First-principles data

| formula | space group | functional | result |
|---|---|---|---|
| La4Bi2PN2 | #12 | r2SCAN+rVV10 | Bi 6p orbital occupancy per atom 3.5; occupied Bi 6p band centre relative to E_F -1.64 eV; P 3p orbital occupancy per atom 3.8; occupied P 3p band centre relative to E_F -1.46 eV; N 2p orbital occupancy per atom 3.8; occupied N 2p band centre relative to E_F -1.88 eV |
| NiRhSn | #129 | r2SCAN | Ni 3d orbital occupancy per atom 8.9; occupied Ni 3d band centre relative to E_F -1.58 eV; Rh 4d orbital occupancy per atom 8.5; occupied Rh 4d band centre relative to E_F -2.23 eV; Sn 5s orbital occupancy per atom 1.4; occupied Sn 5s band centre relative to E_F -8.34 eV |
| V2WSi6 | C222 | r2SCAN | V 3d orbital occupancy per atom 4.3; occupied V 3d band centre relative to E_F -2.10 eV; W 5d orbital occupancy per atom 5.5; occupied W 5d band centre relative to E_F -3.44 eV; Si 3p orbital occupancy per atom 2.7; occupied Si 3p band centre relative to E_F -4.98 eV |
| BaYPt2P2 | P-3m1 | r2SCAN | P 3p orbital occupancy per atom 4.0; occupied P 3p band centre relative to E_F -3.59 eV |
| PbZn4SiTeO10 | #62 | r2SCAN | O 2p orbital occupancy per atom 5.2; centre of gravity of the occupied O 2p states with respect to the top of the valence band -2.83 eV |
| NiP2O7 | #2 | r2SCAN+U | Ni 3d orbital occupancy per atom 7.9; centre of gravity of the occupied Ni 3d states with respect to the top of the valence band -3.99 eV; P 3p orbital occupancy per atom 1.1; centre of gravity of the occupied P 3p states with respect to the top of the valence band -5.34 eV; O 2p orbital occupancy per atom 4.9; centre of gravity of the occupied O 2p states with respect to the top of the valence band -3.03 eV |
| K2Sn(SO4)2 | #166 | r2SCAN | S 3p orbital occupancy per atom 1.2; centre of gravity of the occupied S 3p states with respect to the top of the valence band -6.60 eV; O 2p orbital occupancy per atom 4.9; centre of gravity of the occupied O 2p states with respect to the top of the valence band -3.35 eV |
| LiAg4Cl5 | #156 | r2SCAN+rVV10 | Ag 4d orbital occupancy per atom 9.9; centre of gravity of the occupied Ag 4d states with respect to the top of the valence band -2.26 eV; Cl 3p orbital occupancy per atom 5.6; centre of gravity of the occupied Cl 3p states with respect to the top of the valence band -3.41 eV |
| C9H13N5S2 | #2 | r2SCAN+rVV10 | C 2p orbital occupancy per atom 2.6; centre of gravity of the occupied C 2p states with respect to the top of the valence band -5.86 eV; H 1s orbital occupancy per atom 0.6; centre of gravity of the occupied H 1s states with respect to the top of the valence band -6.46 eV; N 2p orbital occupancy per atom 3.6; centre of gravity of the occupied N 2p states with respect to the top of the valence band -5.74 eV |
| CuCo3(PO4)4 | #6 | r2SCAN+U | Cu 3d orbital occupancy per atom 9.1; centre of gravity of the occupied Cu 3d states with respect to the top of the valence band -3.76 eV; Co 3d orbital occupancy per atom 6.8; centre of gravity of the occupied Co 3d states with respect to the top of the valence band -4.26 eV; P 3p orbital occupancy per atom 1.0; centre of gravity of the occupied P 3p states with respect to the top of the valence band -5.22 eV |
| Mg6Rh2Cu | #164 | r2SCAN | Rh 4d orbital occupancy per atom 9.0; occupied Rh 4d band centre relative to E_F -2.13 eV; Cu 3d orbital occupancy per atom 9.9; occupied Cu 3d band centre relative to E_F -3.30 eV |
| Ba2LuCrO6 | Fm-3m | r2SCAN+U | Cr 3d orbital occupancy per atom 3.9; centre of gravity of the occupied Cr 3d states with respect to the top of the valence band -3.71 eV; O 2p orbital occupancy per atom 5.0; centre of gravity of the occupied O 2p states with respect to the top of the valence band -2.32 eV |
| Ba3Au4Zn2Al2 | #164 | r2SCAN | Ba 5p orbital occupancy per atom 6.0; occupied Ba 5p band centre relative to E_F -13.99 eV; Au 5d orbital occupancy per atom 9.7; occupied Au 5d band centre relative to E_F -5.00 eV; Zn 3d orbital occupancy per atom 10; occupied Zn 3d band centre relative to E_F -7.65 eV |
| Ba2SnF8 | #12 | r2SCAN | Ba 5p orbital occupancy per atom 5.9; centre of gravity of the occupied Ba 5p states with respect to the top of the valence band -8.65 eV; Sn 5s orbital occupancy per atom 0.5; centre of gravity of the occupied Sn 5s states with respect to the top of the valence band -6.01 eV; Sn 5p orbital occupancy per atom 0.7; centre of gravity of the occupied Sn 5p states with respect to the top of the valence band -3.80 eV |
| Hf2FeCoRh2Al2 | #115 | r2SCAN | Rh 4d orbital occupancy per atom 8.3; occupied Rh 4d band centre relative to E_F -3.51 eV; Al 3p orbital occupancy per atom 2.4; occupied Al 3p band centre relative to E_F -3.54 eV |
| RbCu2AuS2 | #12 | r2SCAN+rVV10 | Rb 4p orbital occupancy per atom 6.0; centre of gravity of the occupied Rb 4p states with respect to the top of the valence band -11.15 eV; Cu 3d orbital occupancy per atom 9.7; centre of gravity of the occupied Cu 3d states with respect to the top of the valence band -2.33 eV; Au 5d orbital occupancy per atom 9.6; centre of gravity of the occupied Au 5d states with respect to the top of the valence band -4.14 eV |
| CaIn | #139 | r2SCAN | In 5s orbital occupancy per atom 1.5; occupied In 5s band centre relative to E_F -5.34 eV; In 5p orbital occupancy per atom 2.8; occupied In 5p band centre relative to E_F -1.70 eV |
| Sr2Ni3RhSn4 | P-4m2 | r2SCAN | Ni 3d orbital occupancy per atom 9.0; occupied Ni 3d band centre relative to E_F -1.66 eV; Rh 4d orbital occupancy per atom 8.6; occupied Rh 4d band centre relative to E_F -2.39 eV; Sn 5s orbital occupancy per atom 1.5; occupied Sn 5s band centre relative to E_F -7.61 eV |
| KNaMnSi4O10 | #2 | r2SCAN+U | O 2p orbital occupancy per atom 5.2; centre of gravity of the occupied O 2p states with respect to the top of the valence band -4.50 eV |
| MnCrVSe4 | Cm | r2SCAN | Se 4p orbital occupancy per atom 4.7; occupied Se 4p band centre relative to E_F -3.51 eV |
| Y3Mg7Ru | #194 | r2SCAN | Y 4d orbital occupancy per atom 2.3; occupied Y 4d band centre relative to E_F -1.58 eV; Ru 4d orbital occupancy per atom 7.5; occupied Ru 4d band centre relative to E_F -2.10 eV |
| La2Cu7Ga3 | #10 | r2SCAN | Ga 4s orbital occupancy per atom 1.2; occupied Ga 4s band centre relative to E_F -6.69 eV; Ga 4p orbital occupancy per atom 2.6; occupied Ga 4p band centre relative to E_F -3.12 eV |
| SrMg3Zn | #11 | r2SCAN | Zn 3d orbital occupancy per atom 10; occupied Zn 3d band centre relative to E_F -7.36 eV |
| Cu2Au8In | #12 | r2SCAN | Cu 3d orbital occupancy per atom 9.8; occupied Cu 3d band centre relative to E_F -2.36 eV; Au 5d orbital occupancy per atom 9.7; occupied Au 5d band centre relative to E_F -4.58 eV; In 5s orbital occupancy per atom 1.4; occupied In 5s band centre relative to E_F -6.21 eV |